Calculated properties

We ran hybrid DFT (HSE06) on As substituting for N in delta-WN (P-6m2) (1 in 18) (remark: doubtful: the cells may differ in a second way, such as a distortion that only some of them made, so their differences needn't come from the stated change) and found that its substitution energy is 2.82 eV.
When molybdenum substituting for niobium (Mo_Nb) in A15 Nb3Rh (1 in 24) is calculated with DFT (PBEsol), the substitution energy is 0.35 eV.
We ran PET-OMat-S (machine-learned potential) on Cd substituting for Zn (next to 4 Se) in Zn4SSe3 (P-4m2) (1 in 16) and found that its substitution energy is 0.34 eV.
When Zn substituting for Co in Co2HfSi2 (I4/mmm) (1 in 10) is calculated with DFT (r2SCAN), the substitution energy is 1.63 eV.
We ran DFT (r2SCAN) on antimony substituting for selenium (Sb_Se) (site 3 of 4) in Ta3RuSe8 (Cm, no. 8) (1 in 16) (remark: doubtful: it includes the strain energy of another functional's geometry) and found that its substitution energy is 2.31 eV.
We ran hybrid DFT (HSE06) on calcium substituting for strontium (Ca_Sr) (site 2 of 2) in Sr2CuSi (R3m, no. 160) (1 in 26) and found that its substitution energy is -0.03 eV.
We ran DFT (PBEsol) on copper substituting for cadmium (Cu_Cd) (site 3 of 3) in Cd3Ga2HfO8 (P1, no. 1) (1 in 6) (remark: doubtful: it relaxed to a cell whose proportions differ from the given one's by over 8%) and found that its substitution energy is 1.42 eV.
When cadmium substituting for magnesium (Cd_Mg) in CaMgAg4 (F-43m, no. 216) (1 in 4) is calculated with hybrid DFT (HSE06) (remark: doubtful: it includes the strain energy of another functional's geometry), the substitution energy is 0.00 eV.
We ran DFT (PBEsol) on Ge substituting for Al (4-fold site) in θ-Al2O3 (C2/m) (1 in 24) and found that its substitution energy is 5.62 eV.
When silver substituting for zinc (Ag_Zn) in sphalerite ZnSe (1 in 16) is calculated with r²SCAN+D3(BJ), the substitution energy is 2.23 eV.
We ran PET-OMat-S (machine-learned potential) on antimony substituting for sulfur (Sb_S) in AgCu2TiS4 (I-42m, no. 121) (1 in 16) and found that its substitution energy is 1.50 eV.
We ran MACE-MPA-0 (machine-learned potential) on aluminum substituting for boron (Al_B) in V5BGe3 (P6_3/mcm, no. 193) (1 in 4) and found that its substitution energy is 1.91 eV.
When zirconium substituting for tantalum (Zr_Ta) (next to 3 Ge, 5 Si, 2 Ta and 2 Ti) in Ta2Ti6Si5Ge3 (Pm, no. 6) (1 in 4) is calculated with DFT (r2SCAN), the substitution energy is -0.71 eV.
When indium substituting for tin (In_Sn) in K2TaSnO6 (Fm-3m, no. 225) (1 in 4) is calculated with hybrid DFT (HSE06), the substitution energy is 3.10 eV.
When strontium substituting for barium (Sr_Ba) in Ba2TiRuO6 (I4/mmm, no. 139) (1 in 6) is calculated with PET-OMat-S (machine-learned potential), the substitution energy is -0.27 eV.
We ran BLYP on iridium substituting for platinum (Ir_Pt) in LiLaPtSn (F-43m, no. 216) (1 in 8) (remark: doubtful: it includes the strain energy of another functional's geometry) and found that its substitution energy is 1.04 eV.
We ran hybrid DFT (HSE06) on titanium substituting for indium (Ti_In) (next to 3 As and 1 Sb) in In8As7Sb (P-4m2, no. 115) (1 in 16) and found that its substitution energy is 0.02 eV.
We ran DFT (r2SCAN) on cadmium substituting for indium (Cd_In) in CuIn2Bi2 (C2/c, no. 15) (1 in 12) and found that its substitution energy is 0.08 eV.
When palladium substituting for lithium (Pd_Li) (site 2 of 3) in Li5HF4 (R-3m, no. 166) (1 in 20) is calculated with r²SCAN+D3(BJ)-ATM, the substitution energy is 3.08 eV.
We ran vdW-DF3-opt1 on scandium substituting for hafnium (Sc_Hf) in Hf4Co7Ge6 (Im-3m, no. 229) (1 in 8) (remark: doubtful: it includes the strain energy of another functional's geometry) and found that its substitution energy is -0.36 eV.
When Ti substituting for Sc (next to 6 Cl) in Sc7BCl12 (R-3) (1 in 14) is calculated with MACE-MPA-0 (machine-learned potential), the substitution energy is 1.31 eV.
We ran r²SCAN+rVV10+SOC on tin substituting for vanadium (Sn_V) in NiV2Se6 (C2/m, no. 12) (1 in 6) (remark: doubtful: it includes the strain energy of another functional's geometry) and found that its substitution energy is 2.92 eV.
We ran r²SCAN+rVV10 on aluminum substituting for lead (Al_Pb) (6-fold site) in PbS (P2_1/m, no. 11) (1 in 16) and found that its substitution energy is -0.30 eV.
We ran r²SCAN+rVV10 on iodine substituting for sulfur (I_S) (site 2 of 2) in BaLaMn2S5 (P4/mmm, no. 123) (1 in 20) (remark: not the ground state; doubtful: it includes the strain energy of another functional's geometry) and found that its substitution energy is 0.80 eV.
We ran SevenNet-0 (machine-learned potential) on cobalt substituting for palladium (Co_Pd) (4-fold site) in Y2Pd3ZnSi4 (P-4m2, no. 115) (1 in 12) and found that its substitution energy is 0.70 eV.
When Cd substituting for Ca in CaMgY2Au4 (R-3m) (1 in 4) is calculated with DFT (r2SCAN), the substitution energy is 0.60 eV.
We ran SOGGA on tellurium substituting for antimony (Te_Sb) in CaZnSbH (R-3m, no. 166) (1 in 8) and found that its substitution energy is -0.01 eV.
When In substituting for Pb in PbSn2S3 (P-3m1) (1 in 4) is calculated with mBEEF (remark: doubtful: it includes the strain energy of another functional's geometry), the substitution energy is 0.39 eV.
We ran r²SCAN+rVV10 on zinc substituting for bismuth (Zn_Bi) in monoclinic Ba2BiSbO6 (1 in 4) and found that its substitution energy is 0.09 eV.
When silicon substituting for gallium (Si_Ga) in La2GaAl5 (Amm2, no. 38) (1 in 4) is calculated with hybrid DFT (HSE06) (remark: doubtful), the substitution energy is 0.07 eV.
When molybdenum substituting for titanium (Mo_Ti) (6-fold site) in Ti3Fe4P4 (Immm, no. 71) (1 in 9) is calculated with DFT (r2SCAN), the substitution energy is 1.65 eV.
When arsenic substituting for germanium (As_Ge) in SrRu2Ge2 (I4/mmm, no. 139) (1 in 10) is calculated with vdW-DF3-opt2, the substitution energy is -0.50 eV.